Simulation summary

Compound & Symmetry & System & Theory & Remark & Result \\
\hline
SiSr$_{4}$Zn$_{3}$ & Pmm2 & neutral vacancy on the Zn sublattice (VZn) (site 2 of 3), 32-atom cell, chemical potentials of the pure elements & PET-OMat-S (machine-learned potential) & - & defect formation energy 0.80 eV \\
(010)-oriented Sc$_{3}$SeTe surface & P2$_{1}$/m & 7.8 Å thin film & DFT-HSE06 & - & density of states within about 0.2 eV of the Fermi level 0.483 states/eV per atom \\
Pd2AgCu3 & - & (101) film, about 8 Å thick ({310} on the underlying cubic axes), with Li for the outermost Cu & HISS & - & work function 3.57 eV \\
ScFeAl2 & P4/mmm & (110) surface, 8.3 Å film & rMS-RPBEl & doubtful: it includes the strain energy of another functional's geometry & surface energy 1.43 J/m2 \\
HfSSe$_{3}$Te$_{2}$Zr$_{2}$ & Cm & - & DFT (LDA) & doubtful: it includes the strain energy of another functional's geometry & energy of formation -1.22 eV/atom \\
K2CuPbN6O12 & Fmmm & neutral Cu interstitial, 44-atom cell & DFT-HSE06 & doubtful: the run may have ended in a false, metastable or unconverged electronic or spin state & density of states within about 0.4 eV of the Fermi level 0.060 states/eV per atom; spin polarisation near the Fermi level -99.98 %; largest spin moment on one atom 0.355 μB \\
Ba3RuFe2O9 & P-3m1 & Re substituting for Fe, 1 in 4 & r²SCAN+rVV10 & - & density of states within about 0.4 eV of the Fermi level 0.193 states/eV per atom; spin polarisation near the Fermi level -51.88 %; net spin moment of the cell 18.88 μB; largest spin moment on one atom 3.950 μB \\
Sc6Sb5Te & C2/m & (010) surface, 18.5 Å film & DFT-HSE06 & - & density of states within about 0.2 eV of the Fermi level 0.264 states/eV per atom \\
AuIn$_{3}$Ti$_{4}$ & P4/mmm & Sn-on-In substitution (SnIn) (site 2 of 2), 1 out of 12 & DFT-HSE06 & doubtful: it includes the strain energy of another functional's geometry & substitution energy -0.15 eV \\
(0001)-oriented tin(II) bromide surface & P6$_{3}$/m & 8.8 Å thin film & DFT-r2SCAN & - & mean distance to the nearest neighbour 2.682 Å; distance between the film's outermost nuclei 7.426 Å; shortest distance between two atoms 2.572 Å \\
(010)-oriented sodium nickel oxide surface & Pmmn & 4.5 Å thin film & optB88-vdW & - & density of states within about 0.2 eV of the Fermi level 0.568 states/eV per atom \\
Ru3Ir & P-6m2 & - & DFT-r2SCAN & - & energy of formation -0.03 eV/atom \\
NbRh & P21/m & (001) surface, 9.7 Å film & DFT-HSE06 & - & density of states within about 0.2 eV of the Fermi level 0.532 states/eV per atom \\
Zn4SSe3 & P3m1 & neutral Zn-on-S antisite, 32-atom cell, from the pure elements & DFT (LDA) & doubtful: it includes the strain energy of another functional's geometry & defect formation energy 4.40 eV \\
Br$_{6}$CaPb$_{2}$ & - & neutral Pb-on-Br antisite defect (PbBr) (next to 3 Pb) in a sheet, 27-atom supercell & DFT-PBEsol & doubtful & ionization energy 5.09 eV \\
Ga$_{6}$InP$_{7}$ & R3 & neutral vacancy on the P sublattice (VP) (site 3 of 3), 28-atom supercell & PBEsol+D3(BJ) & doubtful: the moment doesn't fit the electron count, so bands are partly filled on this k-mesh & calculated widest gap near the Fermi level 1.061 eV; calculated gap between filled and empty levels 0.000 eV \\